With r²SCAN, we obtain for La2CdO4 (lanthanum cadmium oxide) (space group Pnma) an optical dielectric constant calculated with r2SCAN of 4.09. With r²SCAN, we obtain for BaTi4O9 (space group Pmmn) an optical dielectric constant calculated with r2SCAN of 5.21. Calculations on Sc2Se3 (scandium(III) selenide) (space group Fddd) with r²SCAN yield an optical dielectric constant calculated with r2SCAN of 8.38. With r²SCAN, we obtain for zircon-type scandium vanadate (space group I41/amd) an optical dielectric constant calculated with r2SCAN of 4.66. With r²SCAN, we obtain for ZnC4H2O4·2H2O (space group P21/c) an optical dielectric constant calculated with r2SCAN of 2.84. With r²SCAN, we obtain for CuCdGaS3 (space group Cm) an optical dielectric constant calculated with r2SCAN of 7.17. Calculations on Cu2CdIn2Se5 (copper cadmium indium selenide) (space group C2221) with r²SCAN yield an optical dielectric constant calculated with r2SCAN of 11.99.